Calculated properties

Formula	Case	Functional	Remark	Isotropic ⁶⁹Ga hyperfine coupling [MHz]	Principal ⁶⁹Ga hyperfine value (smallest in size) [MHz]	Principal ⁶⁹Ga hyperfine value (middle in size) [MHz]	Principal ⁶⁹Ga hyperfine value (largest in size) [MHz]
InGaZnO₄ quenched into the amorphous state at 3 K ps⁻¹	Ga atom (neighbours O at 1.82, 1.84 and 1.88 Å; nearest metal Ga at 2.58 Å; 1.98 Å from the defect) with the most spin in its sphere at an O vacancy (charge +1; the missing O was bonded to 3 Ga; nearest metals Ga at 1.8 Å, Ga at 2.0 Å, Ga at 2.4 Å, Ga at 2.8 Å and Zn at 3.4 Å)	DFT-r2SCAN	not checked against measurements; a learned potential made the glass; this method's Ga and In couplings were 30 to 70% too small in two measured radicals; the isotropic part lacks core polarization; this form is never the stable one in HSE06	1451	1372	1376	1604